Relaxed structures from a DFT study of interstitial O near the interface of SiO2 on 4H-SiC(11-20)

They can include metastable forms and reference structures, such as a clean host or a free molecule. Learned potentials proposed many of the starting structures, and made any amorphous part.

A periodic cell (C80H4O58Si106), relaxed in r2SCAN:
248
Lattice="10.6618 0 0 0 10.0772 0 0.455 0.5969 26.1351" pbc="T T T"
C 8.131 2.105 0.502
Si 2.883 0.166 0.641
C 2.839 2.094 0.578
C 6.479 9.519 0.614
Si 8.19 0.192 0.681
Si 4.603 5.195 0.725
C 4.592 7.083 0.661
C 10.058 7.213 0.714
Si 6.375 7.627 0.675
Si 1.051 2.701 0.809
Si 6.359 2.718 0.765
C 0.979 4.576 0.817
C 6.364 4.591 0.828
Si 9.949 5.342 0.808
Si 1.175 7.705 0.837
C 1.156 9.582 0.775
Si 9.044 2.73 2.133
Si 0.166 0.192 2.245
Si 5.506 0.16 2.17
Si 3.721 2.688 2.185
C 3.709 4.576 2.246
C 7.299 7.114 2.231
Si 3.748 7.733 2.245
Si 9.073 7.782 2.225
C 3.742 9.633 2.208
C 9.057 9.669 2.226
C 5.488 2.049 2.258
C 0.15 2.074 2.279
C 9.053 4.622 2.284
Si 1.942 5.216 2.301
Si 7.276 5.228 2.317
C 1.989 7.099 2.353
C 2.822 2.076 3.741
C 8.158 2.096 3.72
C 6.397 9.626 3.733
Si 2.84 0.184 3.751
Si 8.163 0.204 3.757
Si 1.041 2.702 3.806
Si 6.376 2.693 3.784
C 1.047 4.587 3.825
C 6.374 4.583 3.821
Si 4.604 5.213 3.788
Si 9.937 5.226 3.815
C 4.633 7.112 3.775
C 9.942 7.129 3.778
Si 1.06 7.744 3.826
Si 6.405 7.742 3.77
C 1.062 9.63 3.778
Si 0.162 0.186 5.317
Si 5.494 0.179 5.288
C 0.153 2.077 5.333
C 5.488 2.071 5.317
Si 3.71 2.697 5.296
Si 9.04 2.706 5.294
C 3.711 4.587 5.322
C 9.042 4.593 5.337
Si 1.937 5.22 5.348
Si 7.266 5.219 5.342
C 1.945 7.115 5.35
C 7.276 7.116 5.314
Si 3.723 7.738 5.31
Si 9.048 7.747 5.315
C 3.718 9.626 5.296
C 9.044 9.638 5.302
Si 2.822 0.18 6.84
Si 8.151 0.184 6.842
C 2.816 2.074 6.835
C 8.147 2.078 6.839
C 4.606 7.112 6.845
Si 6.381 7.739 6.847
C 6.375 9.627 6.835
Si 1.039 2.7 6.87
Si 6.37 2.698 6.858
C 1.044 4.588 6.878
C 6.374 4.587 6.871
Si 4.6 5.217 6.86
Si 9.931 5.221 6.869
C 9.935 7.118 6.855
Si 1.05 7.74 6.872
C 1.044 9.629 6.856
C 5.477 2.074 8.396
C 10.806 2.077 8.41
Si 3.699 2.696 8.379
Si 9.03 2.701 8.39
C 3.707 4.585 8.395
C 9.038 4.589 8.398
Si 1.933 5.218 8.412
Si 7.263 5.219 8.403
C 1.936 7.114 8.404
C 7.268 7.114 8.384
Si 3.712 7.735 8.379
Si 9.042 7.74 8.391
C 3.703 9.624 8.38
C 9.032 9.629 8.384
Si 0.147 10.26 8.396
Si 5.479 10.256 8.38
C 2.802 2.068 9.906
C 8.134 2.075 9.929
Si 6.358 2.696 9.942
C 1.042 4.586 9.949
C 6.373 4.585 9.94
Si 4.598 5.213 9.932
Si 9.929 5.218 9.931
C 4.604 7.107 9.903
C 9.935 7.114 9.926
Si 1.045 7.74 9.936
Si 6.379 7.737 9.917
C 1.026 9.631 9.937
C 6.36 9.627 9.921
Si 2.805 10.252 9.92
Si 8.137 10.257 9.922
Si 1.027 2.699 9.956
Si 3.679 2.688 11.44
C 7.289 7.112 11.444
Si 3.713 7.721 11.43
C 5.455 2.075 11.485
C 10.783 2.089 11.517
Si 9.013 2.7 11.471
C 3.705 4.57 11.466
C 9.043 4.587 11.464
Si 1.938 5.218 11.485
Si 7.266 5.215 11.472
C 1.937 7.112 11.465
Si 9.059 7.743 11.465
C 3.687 9.611 11.459
C 9.016 9.63 11.46
Si 5.453 10.26 11.459
Si 10.791 10.267 11.479
C 2.742 2.042 12.917
C 4.654 7.043 12.9
C 8.093 2.055 13.005
Si 6.339 2.696 13.046
C 6.384 4.578 13.026
Si 4.603 5.166 13.011
Si 9.953 5.237 12.982
C 9.957 7.12 13.011
Si 6.389 7.745 12.953
Si 1.075 7.751 13.015
C 1.003 9.627 13.015
C 6.311 9.637 12.991
Si 2.769 10.241 12.993
Si 8.09 10.235 12.994
Si 1.025 2.733 13.07
C 1.085 4.629 13.057
Si 3.571 2.6 14.443
Si 3.851 7.687 14.392
Si 8.98 2.737 14.459
C 9.036 4.616 14.493
Si 7.283 5.304 14.51
C 2.072 7.212 14.533
C 7.262 7.163 14.498
Si 9.021 7.708 14.537
C 3.72 9.528 14.483
C 8.99 9.564 14.475
Si 10.7 10.226 14.518
C 5.359 2.046 14.571
C 10.726 2.044 14.596
C 3.725 4.504 14.592
Si 1.993 5.332 14.606
Si 5.449 10.228 14.582
H 8.498 9.943 15.379
H 2.871 2.084 15.635
O 4.745 7.26 15.725
O 0.962 5.061 15.835
O 3.061 9.48 15.812
O 6.195 9.466 15.835
O 5.467 2.697 15.888
O 6.422 5.013 15.871
Si 10.016 5.316 15.931
O 9.696 6.927 15.865
O 0.562 9.476 15.871
O 8.461 2.339 15.983
O 0.348 2.431 16.007
Si 4.975 4.288 16.001
Si 6.279 7.817 15.952
Si 1.781 8.412 15.962
Si 9.697 2.8 16.964
O 9.609 4.422 17.235
O 1.628 7.602 17.339
O 4.301 4.602 17.423
O 6.9 7.458 17.401
O 9.712 2.057 18.365
Si 1.648 7.751 18.943
Si 7.059 8.086 18.89
Si 4.461 4.245 18.985
O 8.507 8.815 18.993
O 5.761 9.036 19.102
O 3.884 2.784 19.277
O 6.031 4.254 19.337
O 3.217 7.997 19.255
O 0.531 8.855 19.355
O 3.632 10.398 19.632
O 1.303 6.408 19.787
Si 9.281 2.058 19.922
O 3.66 5.287 19.901
Si 4.331 8.989 19.855
Si 9.739 9.137 20.012
O 7.723 2.41 20.09
O 7 6.994 20.063
Si 3.225 1.711 20.26
O 1.632 1.942 20.295
O 9.607 0.592 20.47
Si 6.819 3.632 20.605
O 10.093 3.13 20.812
Si 2.366 5.679 20.782
O 7.645 4.832 21.29
Si 0.932 2.938 21.357
O 1.663 4.376 21.408
O 9.607 8.3 21.384
O 4.562 8.604 21.408
Si 6.954 6.271 21.503
O 5.774 3.163 21.717
O 3.668 1.749 21.812
O 2.863 6.642 21.997
O 5.432 6.202 22.06
Si 4.295 7.32 22.363
Si 4.957 2.171 22.666
O 7.752 7.042 22.655
Si 8.788 8.254 22.769
O 1.024 2.301 22.852
O 5.858 0.891 23.007
O 8.002 9.61 23.124
Si 7.177 0.674 23.912
O 8.059 2.038 23.916
O 4.395 7.843 23.891
O 4.528 2.903 24.029
O 10.012 3.812 23.956
O 9.782 7.873 23.979
Si 0.847 3.227 24.168
O 2.244 4.074 24.332
O 7.594 4.582 24.432
Si 8.651 3.32 24.716
O 0.946 9.386 24.704
Si 3.65 3.687 25.116
Si 10.18 8.745 25.262
Si 4.003 8.332 25.375
O 6.515 10.461 25.386
O 4.353 5.101 25.536
Si 7.795 5.785 25.525
O 7.487 7.41 25.491
O 3.914 9.972 25.495
O 9.264 10.06 25.525
O 1.145 10.555 25.567
O 0.664 2.702 25.687
H 6.03 2.886 25.74
O 9.402 5.597 25.718
O 2.542 7.699 25.744
H 1.951 5.557 26.071

A periodic cell (C80H4O58Si106), relaxed in r2SCAN:
248
Lattice="10.6618 0 0 0 10.0772 0 0.455 0.5969 26.1351" pbc="T T T"
C 8.132 2.104 0.503
Si 2.884 0.165 0.641
C 2.839 2.094 0.578
C 6.479 9.518 0.614
Si 8.191 0.192 0.681
Si 4.604 5.195 0.725
C 4.593 7.083 0.661
C 10.059 7.212 0.714
Si 6.376 7.627 0.676
Si 1.052 2.7 0.809
Si 6.36 2.718 0.765
C 0.98 4.576 0.816
C 6.365 4.591 0.828
Si 9.95 5.341 0.807
Si 1.176 7.705 0.836
C 1.157 9.581 0.775
Si 9.045 2.73 2.133
Si 0.167 0.192 2.245
Si 5.507 0.16 2.17
Si 3.722 2.687 2.185
C 3.709 4.576 2.246
C 7.3 7.114 2.231
Si 3.749 7.733 2.245
Si 9.073 7.781 2.225
C 3.743 9.632 2.208
C 9.057 9.668 2.226
C 5.489 2.048 2.258
C 0.151 2.074 2.279
C 9.053 4.621 2.284
Si 1.943 5.215 2.301
Si 7.276 5.227 2.317
C 1.99 7.098 2.353
C 2.822 2.076 3.741
C 8.159 2.096 3.72
C 6.398 9.625 3.733
Si 2.841 0.183 3.751
Si 8.164 0.204 3.757
Si 1.042 2.702 3.806
Si 6.377 2.693 3.784
C 1.048 4.587 3.825
C 6.375 4.582 3.821
Si 4.605 5.213 3.788
Si 9.938 5.226 3.815
C 4.634 7.112 3.775
C 9.942 7.129 3.778
Si 1.061 7.744 3.827
Si 6.406 7.742 3.77
C 1.063 9.63 3.778
Si 0.162 0.186 5.317
Si 5.494 0.179 5.288
C 0.153 2.077 5.333
C 5.488 2.071 5.317
Si 3.711 2.697 5.296
Si 9.04 2.706 5.294
C 3.712 4.587 5.322
C 9.043 4.593 5.337
Si 1.938 5.22 5.348
Si 7.266 5.219 5.342
C 7.277 7.116 5.315
Si 3.724 7.738 5.311
Si 9.049 7.747 5.315
C 3.718 9.626 5.296
C 9.044 9.638 5.302
C 1.946 7.115 5.35
Si 2.822 0.18 6.84
Si 8.151 0.184 6.842
C 2.817 2.075 6.835
C 8.148 2.078 6.839
C 4.606 7.112 6.845
Si 6.381 7.739 6.847
C 6.375 9.627 6.836
Si 1.039 2.7 6.87
Si 6.37 2.698 6.858
C 1.044 4.588 6.878
C 6.374 4.587 6.871
Si 4.6 5.218 6.86
Si 9.931 5.222 6.869
C 9.935 7.118 6.855
Si 1.05 7.741 6.872
C 1.044 9.629 6.856
C 5.477 2.074 8.396
C 10.806 2.077 8.41
Si 3.699 2.696 8.379
Si 9.031 2.701 8.39
C 3.707 4.585 8.395
C 9.039 4.589 8.398
Si 1.933 5.219 8.412
Si 7.263 5.219 8.403
C 1.936 7.115 8.404
C 7.268 7.114 8.384
Si 3.713 7.736 8.379
Si 9.042 7.741 8.391
C 3.703 9.624 8.38
C 9.033 9.63 8.384
Si 0.147 10.261 8.395
Si 5.48 10.256 8.38
C 2.802 2.068 9.906
C 8.134 2.075 9.928
Si 6.358 2.697 9.943
C 1.042 4.587 9.95
C 6.373 4.585 9.94
Si 4.597 5.213 9.932
Si 9.929 5.219 9.931
C 4.604 7.107 9.903
C 9.935 7.114 9.926
Si 1.045 7.74 9.936
Si 6.379 7.737 9.917
C 1.026 9.632 9.937
C 6.36 9.627 9.921
Si 2.805 10.253 9.92
Si 8.137 10.257 9.922
Si 1.027 2.7 9.956
Si 3.678 2.689 11.44
C 7.289 7.113 11.445
Si 3.712 7.722 11.431
C 5.455 2.075 11.486
C 10.783 2.089 11.517
Si 9.013 2.7 11.471
C 3.705 4.571 11.466
C 9.043 4.588 11.464
Si 1.938 5.219 11.486
Si 7.266 5.216 11.473
C 1.937 7.113 11.466
Si 9.059 7.744 11.465
C 3.687 9.612 11.459
C 9.016 9.631 11.46
Si 5.452 10.26 11.459
Si 10.791 10.267 11.479
C 2.741 2.043 12.917
C 4.654 7.044 12.9
C 8.093 2.056 13.005
Si 6.338 2.696 13.046
C 6.383 4.578 13.027
Si 4.602 5.166 13.011
Si 9.953 5.238 12.983
C 9.956 7.121 13.012
Si 6.388 7.746 12.953
Si 1.075 7.751 13.016
C 1.002 9.628 13.015
C 6.311 9.637 12.991
Si 2.768 10.241 12.993
Si 8.09 10.235 12.994
Si 1.024 2.733 13.07
C 1.085 4.63 13.057
Si 3.57 2.6 14.443
Si 3.85 7.688 14.392
Si 8.979 2.737 14.459
C 9.036 4.617 14.493
Si 7.283 5.304 14.51
C 2.072 7.213 14.534
C 7.261 7.164 14.499
Si 9.021 7.708 14.538
C 3.72 9.529 14.483
C 8.99 9.564 14.475
Si 10.699 10.226 14.518
C 5.359 2.047 14.571
C 10.725 2.045 14.597
C 3.724 4.504 14.592
Si 1.992 5.332 14.607
Si 5.448 10.229 14.582
H 8.498 9.943 15.379
H 2.871 2.085 15.636
O 4.744 7.261 15.726
O 0.961 5.062 15.835
O 3.06 9.481 15.812
O 6.194 9.467 15.835
O 5.468 2.698 15.888
O 6.422 5.014 15.871
Si 10.015 5.316 15.931
O 9.696 6.927 15.866
O 0.562 9.477 15.871
O 8.46 2.34 15.983
O 0.347 2.431 16.007
Si 4.975 4.288 16
Si 6.278 7.818 15.952
Si 1.78 8.413 15.962
Si 9.696 2.8 16.964
O 9.608 4.422 17.235
O 1.627 7.603 17.339
O 4.3 4.601 17.423
O 6.898 7.46 17.402
O 9.709 2.055 18.365
Si 1.648 7.75 18.943
Si 7.059 8.089 18.89
Si 4.461 4.242 18.984
O 8.506 8.82 18.991
O 5.759 9.038 19.104
O 3.893 2.777 19.273
O 6.031 4.257 19.337
O 3.219 7.991 19.254
O 0.532 8.854 19.356
O 3.621 10.393 19.63
O 1.301 6.407 19.787
Si 9.28 2.058 19.922
O 3.655 5.278 19.901
Si 4.328 8.988 19.855
Si 9.739 9.138 20.012
O 7.722 2.41 20.09
O 7.007 6.998 20.064
Si 3.225 1.709 20.257
O 1.633 1.95 20.291
O 9.609 0.593 20.471
Si 6.819 3.632 20.605
O 10.091 3.13 20.812
Si 2.363 5.678 20.782
O 7.645 4.832 21.289
Si 0.93 2.94 21.358
O 1.658 4.38 21.414
O 9.603 8.3 21.382
O 4.559 8.606 21.409
Si 6.955 6.272 21.502
O 5.775 3.164 21.718
O 3.669 1.748 21.809
O 2.863 6.643 21.996
O 5.432 6.204 22.056
Si 4.295 7.321 22.362
Si 4.957 2.171 22.665
O 7.753 7.04 22.657
Si 8.787 8.253 22.769
O 1.024 2.3 22.852
O 5.859 0.892 23.007
O 8 9.608 23.124
Si 7.177 0.674 23.912
O 8.061 2.037 23.916
O 4.396 7.842 23.891
O 4.527 2.902 24.028
O 10.012 3.812 23.956
O 9.783 7.873 23.978
Si 0.848 3.226 24.168
O 2.244 4.074 24.332
O 7.594 4.58 24.432
Si 8.651 3.319 24.716
O 0.947 9.385 24.704
Si 3.65 3.686 25.116
Si 10.181 8.744 25.262
Si 4.004 8.331 25.375
O 6.516 10.461 25.387
O 4.353 5.1 25.536
Si 7.795 5.784 25.525
O 7.488 7.409 25.491
O 3.914 9.971 25.495
O 9.265 10.059 25.525
O 1.146 10.554 25.567
O 0.665 2.702 25.687
H 6.03 2.887 25.74
O 9.402 5.596 25.718
O 2.543 7.698 25.744
H 1.951 5.558 26.071

A periodic cell (C80H4O58Si106), relaxed in r2SCAN:
248
Lattice="10.6618 0 0 0 10.0772 0 0.455 0.5969 26.1351" pbc="T T T"
C 8.074 2.085 0.549
Si 2.831 0.158 0.64
C 2.827 2.047 0.636
C 4.543 7.049 0.637
C 6.405 9.476 0.617
Si 8.094 0.204 0.718
Si 4.547 5.146 0.681
C 10.048 7.225 0.713
Si 6.344 7.584 0.658
Si 1.016 2.652 0.818
Si 6.317 2.698 0.779
C 0.955 4.541 0.781
C 6.331 4.573 0.789
Si 9.935 5.325 0.76
C 1.094 9.549 0.763
Si 1.174 7.662 0.866
Si 9.02 2.719 2.141
Si 5.448 0.135 2.169
Si 0.113 0.21 2.237
Si 3.696 2.657 2.209
C 3.688 4.546 2.239
C 7.27 7.091 2.22
Si 3.726 7.699 2.241
Si 9.04 7.77 2.232
C 3.675 9.598 2.204
C 9.011 9.656 2.224
C 5.456 2.025 2.277
C 0.124 2.078 2.33
C 9.028 4.617 2.251
Si 1.919 5.165 2.286
Si 7.243 5.207 2.292
C 1.976 7.049 2.356
C 8.134 2.085 3.73
C 6.359 9.607 3.728
Si 2.8 0.165 3.757
Si 8.127 0.194 3.763
C 2.794 2.056 3.763
Si 1.016 2.688 3.832
Si 6.352 2.674 3.791
C 1.023 4.572 3.82
C 6.353 4.564 3.807
Si 4.582 5.191 3.779
Si 9.911 5.21 3.797
C 4.611 7.091 3.771
C 9.916 7.113 3.773
Si 1.034 7.724 3.822
Si 6.38 7.723 3.764
C 1.024 9.61 3.76
Si 0.134 0.172 5.315
Si 5.466 0.165 5.29
C 5.466 2.057 5.325
Si 3.689 2.681 5.306
Si 9.019 2.692 5.3
C 3.691 4.573 5.319
C 9.022 4.58 5.327
Si 1.918 5.207 5.342
Si 7.245 5.205 5.332
C 1.924 7.102 5.344
C 7.255 7.101 5.309
Si 3.703 7.722 5.308
Si 9.025 7.733 5.314
C 3.691 9.61 5.296
C 9.015 9.624 5.301
C 0.13 2.062 5.352
Si 2.802 0.169 6.843
Si 8.13 0.174 6.844
C 2.799 2.063 6.845
C 8.129 2.068 6.843
C 4.588 7.101 6.842
Si 6.362 7.727 6.846
C 6.354 9.615 6.835
Si 1.022 2.688 6.88
Si 6.353 2.687 6.862
C 1.028 4.578 6.875
C 6.358 4.576 6.866
Si 4.583 5.206 6.857
Si 9.914 5.211 6.861
C 9.917 7.108 6.851
Si 1.032 7.729 6.87
C 1.024 9.617 6.852
C 5.463 2.065 8.4
C 10.791 2.068 8.417
Si 3.685 2.688 8.385
Si 9.017 2.693 8.391
C 3.694 4.577 8.394
C 9.025 4.581 8.393
Si 1.919 5.21 8.409
Si 7.25 5.21 8.399
C 1.922 7.106 8.401
C 7.253 7.106 8.382
Si 3.699 7.727 8.38
Si 9.028 7.732 8.389
C 3.688 9.615 8.381
C 9.017 9.621 8.383
Si 5.464 10.248 8.382
Si 10.794 10.252 8.396
C 2.791 2.062 9.912
C 8.123 2.069 9.928
Si 6.347 2.691 9.944
C 1.033 4.581 9.948
C 6.364 4.58 9.938
Si 4.588 5.208 9.932
Si 9.92 5.213 9.927
C 4.594 7.101 9.904
C 9.925 7.109 9.923
Si 1.035 7.734 9.936
Si 6.369 7.731 9.919
C 1.016 9.625 9.935
C 6.349 9.621 9.922
Si 2.795 10.246 9.923
Si 8.126 10.251 9.923
Si 1.017 2.694 9.959
Si 3.672 2.686 11.444
C 7.282 7.11 11.448
Si 3.707 7.718 11.435
C 5.447 2.072 11.487
C 10.776 2.086 11.516
Si 9.006 2.697 11.466
C 3.7 4.568 11.468
C 9.037 4.585 11.46
Si 1.933 5.216 11.485
Si 7.26 5.213 11.471
C 1.932 7.11 11.465
Si 9.053 7.741 11.465
C 3.681 9.608 11.46
C 9.01 9.627 11.458
Si 5.445 10.257 11.462
Si 10.785 10.264 11.479
C 2.739 2.043 12.922
C 4.651 7.043 12.907
C 8.085 2.054 12.995
Si 6.333 2.696 13.046
C 6.381 4.579 13.027
Si 4.599 5.166 13.014
Si 9.952 5.239 12.978
C 9.955 7.121 13.01
Si 6.386 7.746 12.962
Si 1.075 7.751 13.018
C 1.001 9.626 13.013
C 6.307 9.637 12.993
Si 2.767 10.24 12.996
Si 8.085 10.234 12.993
Si 1.022 2.732 13.066
C 1.083 4.63 13.057
Si 8.976 2.74 14.439
Si 3.858 7.689 14.406
Si 3.568 2.603 14.45
C 9.038 4.62 14.484
Si 7.287 5.309 14.507
C 2.075 7.216 14.539
C 7.262 7.169 14.511
Si 9.021 7.71 14.538
C 3.722 9.531 14.486
C 8.989 9.565 14.473
Si 10.697 10.227 14.514
C 5.357 2.05 14.573
C 10.72 2.045 14.581
C 3.725 4.507 14.6
Si 1.993 5.335 14.611
Si 5.449 10.232 14.587
H 8.499 9.945 15.378
H 2.87 2.088 15.643
O 4.757 7.271 15.742
O 0.961 5.065 15.838
O 3.062 9.49 15.812
O 6.199 9.478 15.842
O 5.471 2.703 15.888
O 6.436 5.015 15.871
Si 10.014 5.317 15.928
O 9.699 6.929 15.864
O 0.562 9.481 15.868
O 8.448 2.342 15.955
O 0.34 2.442 15.984
Si 4.987 4.295 16.004
Si 6.292 7.831 15.984
Si 1.784 8.421 15.966
Si 9.683 2.8 16.936
O 9.598 4.418 17.225
O 4.355 4.631 17.439
O 6.925 7.509 17.446
O 1.655 7.624 17.352
O 9.682 2.022 18.311
Si 7.138 8.17 18.926
Si 4.553 4.262 18.994
Si 1.722 7.817 18.952
O 8.584 8.92 18.975
O 5.826 9.111 19.137
O 4.179 2.724 19.23
O 3.312 8.019 19.219
O 0.62 8.95 19.343
O 6.101 4.411 19.406
O 3.585 10.411 19.683
O 1.37 6.507 19.834
Si 9.312 2.134 19.879
O 3.641 5.201 19.912
Si 4.379 9.045 19.861
Si 9.825 9.246 19.993
O 1.764 2.244 20.102
O 7.753 2.474 20.075
Si 3.304 1.803 20.208
O 7.172 7.128 20.156
O 9.69 0.696 20.474
O 10.145 3.27 20.646
Si 6.882 3.701 20.64
Si 2.409 5.723 20.811
Si 0.964 3.067 21.259
O 7.754 4.871 21.317
O 9.702 8.419 21.37
O 4.625 8.652 21.408
O 1.625 4.515 21.501
Si 7.164 6.343 21.571
O 3.692 1.879 21.774
O 5.877 3.188 21.771
O 3.017 6.65 21.999
O 5.646 6.336 22.152
Si 4.417 7.371 22.368
O 1.004 2.227 22.608
Si 4.993 2.189 22.659
O 8.098 6.982 22.727
Si 8.955 8.342 22.787
O 5.788 0.822 22.964
O 7.946 9.545 23.134
Si 7.074 0.588 23.91
O 4.426 7.89 23.9
O 10.103 8.249 23.945
O 7.887 1.971 23.976
O 4.617 2.872 24.064
O 10.054 3.356 24.057
O 1.12 0.754 24.243
Si 0.84 2.544 24.228
O 2.169 3.589 24.402
O 7.65 4.507 24.42
Si 8.624 3.185 24.749
Si 3.618 3.542 25.131
Si 3.972 8.351 25.363
Si 10.207 8.923 25.382
O 6.415 10.345 25.382
O 4.238 5.024 25.532
Si 7.806 5.74 25.485
O 7.495 7.378 25.48
O 0.931 10.002 25.514
O 3.859 9.986 25.49
O 9.144 10.116 25.523
O 9.427 5.602 25.639
O 2.457 7.775 25.667
H 6.003 2.832 25.762
O 0.598 2.427 25.892
H 1.934 5.492 26.024

A periodic cell (C80H4O58Si106), relaxed in r2SCAN:
248
Lattice="10.6618 0 0 0 10.0772 0 0.455 0.5969 26.1351" pbc="T T T"
C 8.078 2.094 0.547
C 2.813 2.057 0.634
C 6.403 9.496 0.623
Si 2.792 0.143 0.652
Si 8.103 0.199 0.721
Si 4.556 5.17 0.725
C 4.543 7.063 0.663
C 10.041 7.212 0.739
Si 6.338 7.602 0.668
Si 1.011 2.641 0.837
Si 6.315 2.708 0.793
C 0.935 4.53 0.806
C 6.327 4.581 0.822
Si 9.919 5.339 0.787
C 1.075 9.504 0.78
Si 1.166 7.658 0.896
Si 5.44 0.135 2.175
Si 0.117 0.169 2.243
Si 3.691 2.655 2.215
Si 9.013 2.716 2.152
C 7.265 7.093 2.228
Si 9.041 7.76 2.237
C 3.669 9.601 2.214
C 9.004 9.648 2.236
C 5.451 2.023 2.282
C 0.111 2.051 2.32
C 3.681 4.541 2.257
C 9.021 4.609 2.273
Si 1.911 5.158 2.307
Si 7.242 5.21 2.314
Si 3.715 7.699 2.26
C 1.978 7.026 2.381
C 8.126 2.077 3.735
C 6.353 9.603 3.735
Si 2.795 0.156 3.764
Si 8.122 0.184 3.767
C 2.788 2.048 3.766
Si 1.007 2.673 3.83
Si 6.346 2.67 3.798
C 1.014 4.555 3.835
C 6.346 4.56 3.822
Si 4.576 5.188 3.793
Si 9.907 5.203 3.811
C 4.609 7.087 3.784
C 9.912 7.105 3.788
Si 1.032 7.711 3.833
Si 6.376 7.72 3.771
C 1.021 9.599 3.779
Si 0.13 0.158 5.322
Si 5.461 0.155 5.294
C 5.46 2.048 5.33
Si 3.682 2.672 5.309
Si 9.013 2.683 5.303
C 3.686 4.563 5.329
C 9.017 4.57 5.338
Si 7.241 5.197 5.342
C 7.252 7.093 5.316
Si 3.698 7.713 5.317
Si 9.022 7.724 5.321
C 3.686 9.601 5.304
C 9.011 9.614 5.308
C 0.123 2.049 5.353
Si 1.912 5.195 5.351
C 1.921 7.089 5.357
Si 2.797 0.157 6.847
Si 8.126 0.162 6.847
C 2.793 2.051 6.848
C 8.123 2.056 6.845
Si 6.359 7.717 6.849
C 6.35 9.604 6.84
Si 1.016 2.676 6.879
Si 6.347 2.676 6.864
C 1.023 4.565 6.883
C 6.353 4.565 6.874
Si 4.579 5.195 6.862
Si 9.911 5.2 6.867
C 4.585 7.09 6.85
C 9.914 7.096 6.859
Si 1.029 7.717 6.877
C 1.02 9.605 6.86
C 5.458 2.052 8.402
C 10.787 2.055 8.418
Si 3.681 2.675 8.385
Si 9.012 2.68 8.388
C 3.691 4.563 8.399
C 9.022 4.568 8.397
Si 1.917 5.197 8.412
Si 7.247 5.198 8.401
C 1.921 7.093 8.407
C 7.252 7.093 8.386
Si 3.696 7.714 8.383
Si 9.026 7.719 8.392
C 3.685 9.602 8.385
C 9.014 9.608 8.386
Si 5.46 10.235 8.383
Si 10.79 10.239 8.398
C 2.787 2.047 9.913
C 8.118 2.055 9.922
Si 6.344 2.677 9.942
C 6.361 4.565 9.939
Si 4.586 5.193 9.932
Si 9.919 5.199 9.926
C 4.593 7.087 9.908
C 9.925 7.094 9.925
Si 1.034 7.72 9.938
Si 6.368 7.718 9.919
C 1.014 9.611 9.937
C 6.347 9.607 9.924
Si 2.792 10.232 9.923
Si 8.123 10.237 9.921
Si 1.014 2.68 9.957
C 1.031 4.567 9.952
Si 3.668 2.67 11.441
C 7.282 7.094 11.447
Si 3.707 7.703 11.436
C 5.442 2.056 11.486
C 10.774 2.071 11.516
Si 9.003 2.681 11.453
C 3.698 4.552 11.467
C 9.037 4.57 11.458
Si 1.933 5.201 11.485
Si 7.259 5.197 11.466
C 1.933 7.094 11.467
Si 9.053 7.726 11.462
C 3.679 9.592 11.461
C 9.009 9.611 11.457
Si 5.443 10.241 11.46
Si 10.784 10.248 11.477
C 2.737 2.025 12.923
C 4.651 7.026 12.909
C 8.077 2.035 12.971
Si 6.328 2.678 13.039
C 6.38 4.56 13.021
Si 4.599 5.15 13.008
Si 9.957 5.225 12.969
C 9.958 7.105 13.007
Si 1.077 7.734 13.017
Si 6.386 7.729 12.957
C 1.002 9.609 13.011
C 6.306 9.619 12.993
Si 2.768 10.223 12.994
Si 8.083 10.215 12.986
Si 1.02 2.717 13.064
C 1.086 4.614 13.058
Si 3.568 2.585 14.447
Si 8.967 2.727 14.399
Si 3.863 7.67 14.411
C 9.042 4.602 14.471
Si 7.294 5.291 14.492
C 7.266 7.149 14.501
C 2.076 7.199 14.546
Si 9.025 7.688 14.534
C 3.727 9.513 14.485
C 8.986 9.545 14.469
Si 10.691 10.211 14.501
C 5.357 2.029 14.573
C 10.706 2.025 14.568
C 3.727 4.489 14.593
Si 1.992 5.317 14.613
Si 5.455 10.211 14.587
H 8.499 9.926 15.374
H 2.864 2.077 15.641
O 4.768 7.253 15.747
O 0.961 5.036 15.844
O 3.064 9.479 15.811
O 6.206 9.454 15.845
O 8.395 2.328 15.895
O 5.463 2.683 15.889
O 6.453 4.988 15.858
Si 10.012 5.286 15.921
O 9.701 6.899 15.86
O 0.561 9.478 15.858
O 0.296 2.408 15.985
Si 5 4.28 15.98
Si 6.309 7.806 15.976
Si 1.782 8.418 15.955
Si 9.613 2.761 16.895
O 9.577 4.376 17.214
O 4.378 4.648 17.407
O 6.982 7.463 17.42
O 1.639 7.655 17.361
O 9.507 1.93 18.242
Si 1.692 8.006 18.93
Si 7.201 8.093 18.911
Si 4.558 4.462 18.986
O 8.59 8.933 18.979
O 5.882 8.987 19.146
O 3.227 8.404 19.179
O 0.57 9.108 19.295
O 3.874 3.097 19.426
O 6.109 4.409 19.401
O 4.102 0.614 19.667
O 3.816 5.671 19.744
Si 9.22 2.13 19.81
O 1.405 6.724 19.871
Si 4.463 9.153 19.87
Si 9.796 9.306 20.012
O 1.732 1.921 20.113
O 7.698 2.482 20.138
O 7.294 7.045 20.132
Si 3.351 1.86 20.277
O 10.167 3.318 20.372
O 9.63 0.755 20.508
Si 6.829 3.719 20.68
Si 2.516 5.879 20.684
Si 0.991 3.11 20.904
O 1.807 4.474 21.002
O 7.729 4.841 21.391
O 9.735 8.478 21.387
O 4.562 8.687 21.412
Si 7.219 6.355 21.594
O 5.759 3.23 21.759
O 3.617 1.874 21.869
O 3.047 6.605 22.031
O 5.693 6.421 22.145
Si 4.426 7.402 22.386
O 1.058 2.744 22.503
Si 4.955 2.208 22.705
O 8.173 6.995 22.724
Si 8.999 8.379 22.819
O 5.828 0.889 22.978
O 7.946 9.558 23.133
O 0.943 1.496 23.339
Si 7.122 0.629 23.924
O 7.977 2.002 23.949
O 4.415 7.906 23.915
O 10.144 8.305 23.963
O 4.57 2.892 24.098
O 10.019 3.611 24.07
Si 0.82 2.925 24.25
O 2.189 3.844 24.408
O 7.592 4.537 24.445
Si 8.607 3.248 24.77
Si 3.62 3.613 25.174
Si 3.957 8.348 25.392
Si 10.299 8.982 25.415
O 6.436 10.416 25.388
Si 7.775 5.766 25.516
O 7.454 7.391 25.475
O 3.855 9.985 25.503
O 9.138 10.108 25.532
O 4.273 5.067 25.556
O 0.962 9.96 25.55
O 9.389 5.616 25.678
O 2.467 7.737 25.709
O 0.664 2.446 25.803
H 6.001 2.855 25.769
H 1.919 5.501 26.062
